## ZnCd$_2$CaO$_4$ in #74
r2SCAN meta-GGA results
average volume per atom: 12.4 Å³ per atom

## NiPtAl$_4$ in #65
EAM (force field) results
remark: doubtful: it relaxed to a cell whose proportions differ from the given one's by over 8%
average volume per atom: 14.8 Å³ per atom

## Ta$_5$Ge in #10
PET-OMat-S (machine-learned potential) results
average volume per atom: 17.7 Å³ per atom

## Na2GeCl4 in Cmmm
TM results
average volume per atom: 24.4 Å³ per atom

## Ir$_4$Sb$_3$AsTe$_4$ in #8
HSE06 hybrid DFT results
average volume per atom: 22.2 Å³ per atom

## BrF$_5$ in #36, at 4.5 gigapascals
r2SCAN+D3(BJ)-ATM results
average volume per atom: 12.5 Å³ per atom

## Ti$_2$H in #12
DFT (PBEsol) results
remark: doubtful: it relaxed to a cell whose proportions differ from the given one's by over 8%
average volume per atom: 11.5 Å³ per atom

## CrTa$_3$ in #123, -1% (100) biaxial strain
r2SCAN meta-GGA results
average volume per atom: 16.3 Å³ per atom